Formula; Space group; Functional; Volume [Å³/atom]
Nb4CuAgAl6; C2/m; PBEsol; 15.8